Computed values

Al6P5As (P3m1) by SevenNet-0 (machine-learned potential) -> bulk modulus B 84 GPa